monoclinic CaLa2Se4 [P2/m, No. 10], neutral La vacancy (site 2 of 2), supercell size: 28 atoms by DFT-PBEsol → calculated largest energy gap near the Fermi level 1.369 eV, calculated HOMO-LUMO gap 0.000 eV